First-principles data

amorphous In-Ga-Zn-O (In:Ga:Zn = 1:3:6), Zn atom (neighbours O at 1.98, 2.00 and 2.05 Å; H at 1.62 Å; nearest metal Zn at 3.00 Å; 1.62 Å from the defect) at an O vacancy holding one H (charge -1; as H on metal; the missing O was bonded to 1 Ga and 2 Zn; nearest metals Ga at 1.5 Å, Zn at 1.7 Å, Zn at 1.8 Å, Zn at 2.7 Å and Ga at 3.3 Å); HSE06 on r2SCAN geometries (remark: such values missed their lab check; a learned potential made the glass; metals trap two of the electrons, and in HSE06 such forms are almost never as stable as charge +1); ⁶⁷Zn quadrupole coupling constant (C_Q) 18.3 MHz; electric field gradient asymmetry parameter 0.44
amorphous gallium-zinc oxide (1:5 Ga:Zn), Zn atom (bonded to 4 O at 1.95 to 2.06 Å) (the higher in coupling of 2 such), quenched sample no. 2, free of defects; r2SCAN with semicore states (remark: such values missed their lab check; a learned potential made the glass); ⁶⁷Zn quadrupole coupling constant (C_Q) 22.9 MHz
low-density non-crystalline InGaZnO4 (mass density 5.24 g/cm³), Zn atom (bonded to 4 O; 3.10 Å from the defect) at interstitial H (charge -1; as H on metal; nearest metals Ga at 1.6 Å, Zn at 3.1 Å, Zn at 3.2 Å, Ga at 3.2 Å and Zn at 3.3 Å); r2SCAN (remark: such values missed their lab check; a learned potential made the glass; usually not the lowest form at this charge; the sign means little, as η is near 1); ⁶⁷Zn quadrupole coupling constant (C_Q) 18.7 MHz; electric field gradient asymmetry parameter 0.94
amorphous In-Ga-Zn-O (In:Ga:Zn = 2:1:2), Zn atom (bonded to 4 O; 3.27 Å from the defect) at interstitial H (charge -1; as H on metal; nearest metals Zn at 1.5 Å, Zn at 1.9 Å, Zn at 2.3 Å, In at 2.7 Å and Zn at 3.3 Å); LAK on r2SCAN geometries (remark: such values missed their lab check; a learned potential made the glass; usually not the lowest form at this charge; includes a lasting rearrangement of the glass); ⁶⁷Zn quadrupole coupling constant (C_Q) 17.5 MHz
amorphous In-Ga-Zn-O (In:Ga:Zn = 1:1:4), Zn atom (with a share of the trapped electrons; neighbours O at 1.96, 2.00 and 2.08 Å; nearest metal Zn at 2.58 Å; 5.12 Å from the defect) at interstitial H (charge -1; as a hydroxyl; nearest metals Zn at 2.5 Å, In at 2.5 Å, Zn at 2.6 Å, Zn at 2.6 Å and In at 2.7 Å); HSE06 on r2SCAN geometries (remark: such values missed their lab check; a learned potential made the glass; it may ionize in a larger cell; metals trap two of the electrons, and in HSE06 such forms are almost never as stable as charge +1; includes a lasting rearrangement of the glass); ⁶⁷Zn quadrupole coupling constant (C_Q) 22.2 MHz; electric field gradient asymmetry parameter 0.78
amorphous indium-zinc oxide (1:5 In:Zn), Zn atom (bonded to 3 O and 1 H; to 4 O without the defect; 1.81 Å from the defect) at an O vacancy holding one H (charge +1; as H on metal; the missing O was bonded to 4 Zn; nearest metals Zn at 2.0 Å, Zn at 2.1 Å, Zn at 2.2 Å, Zn at 2.6 Å and Zn at 3.6 Å); HSE06 on r2SCAN geometries (remark: such values missed their lab check; a learned potential made the glass; includes a lasting rearrangement of the glass); ⁶⁷Zn quadrupole coupling constant (C_Q) -26.4 MHz
amorphous In-Zn oxide (In:Zn = 1:3), Zn atom (bonded to 4 O; to 5 O without the defect; 2.39 Å from the defect) at an O vacancy holding one H (charge -1; as H on metal; the missing O was bonded to 2 In and 2 Zn; nearest metals Zn at 1.8 Å, In at 2.0 Å, In at 2.3 Å, Zn at 2.4 Å and Zn at 3.3 Å); r2SCAN (remark: such values missed their lab check; a learned potential made the glass; it may ionize in a larger cell; metals trap two of the electrons, and in HSE06 such forms are almost never as stable as charge +1); ⁶⁷Zn quadrupole coupling constant (C_Q) -25.4 MHz; electric field gradient asymmetry parameter 0.44
amorphous In-Ga-Zn-O (In:Ga:Zn = 1:1:2), Zn atom (bonded to 4 O; 3.81 Å from the defect) at an O vacancy holding two H (charge +2; as one H on metal and a hydroxyl; the missing O was bonded to 3 In and 1 Zn; nearest metals Zn at 1.9 Å, In at 2.0 Å, In at 2.3 Å, In at 2.9 Å and Zn at 3.7 Å); HSE06 on r2SCAN geometries (remark: such values missed their lab check; a learned potential made the glass); ⁶⁷Zn quadrupole coupling constant (C_Q) -30.8 MHz
amorphous In-Ga-Zn oxide (In:Ga:Zn = 1:3:2), Zn atom (bonded to 4 O; 3.50 Å from the defect) at an O vacancy (charge +2; the missing O was bonded to 1 In, 1 Ga and 1 Zn; nearest metals Zn at 2.4 Å, In at 2.9 Å, Ga at 3.2 Å, Ga at 3.3 Å and Ga at 3.4 Å); HSE06 on r2SCAN geometries (remark: such values missed their lab check; a learned potential made the glass); ⁶⁷Zn quadrupole coupling constant (C_Q) -18.1 MHz
amorphous In-Ga-Zn-O (In:Ga:Zn = 5:1:6), Zn atom (bonded to 4 O; 3.37 Å from the defect) at interstitial H (charge -1; as a hydroxyl; nearest metals Zn at 2.4 Å, In at 2.6 Å, In at 2.8 Å, In at 2.9 Å and In at 3.1 Å); r2SCAN (remark: such values missed their lab check; a learned potential made the glass; metals trap two of the electrons, and in HSE06 such forms are almost never as stable as charge +1; includes a lasting rearrangement of the glass); ⁶⁷Zn quadrupole coupling constant (C_Q) 21.8 MHz; electric field gradient asymmetry parameter 0.68
amorphous In-Ga-Zn-O (In:Ga:Zn = 4:2:3), Zn atom (bonded to 4 O; 3.86 Å from the defect) at an O vacancy (charge +2; the missing O was bonded to 2 In and 2 Zn; nearest metals In at 2.2 Å, Zn at 2.3 Å, Zn at 2.4 Å, In at 2.5 Å and In at 3.4 Å); HSE06 on r2SCAN geometries (remark: such values missed their lab check; a learned potential made the glass); ⁶⁷Zn quadrupole coupling constant (C_Q) -20.6 MHz
amorphous In-Ga-Zn oxide (In:Ga:Zn = 2:2:1), Zn atom (bonded to 5 O; 3.96 Å from the defect) at interstitial H (charge -1; as H on metal; nearest metals Ga at 1.8 Å, In at 2.0 Å, In at 2.7 Å, In at 3.0 Å and Ga at 3.0 Å); r2SCAN (remark: such values missed their lab check; a learned potential made the glass; usually not the lowest form at this charge; the sign means little, as η is near 1); ⁶⁷Zn quadrupole coupling constant (C_Q) -9.7 MHz; electric field gradient asymmetry parameter 0.91